## atomic Br adsorbed on Si-terminated hexagonal MoSi2(10-11)
detailed balance with unit sticking on RPBE//rev-vdW-DF2 results
remark: the same calculation in rev-vdW-DF2 missed its lab check on binding energies; the surface itself rearranges
log10 k$_{des}$ (s⁻¹) at 200 °C: -12.2
log10 k$_{des}$ (s⁻¹) at 300 °C: -7.6
log10 k$_{des}$ (s⁻¹) at 400 °C: -4.3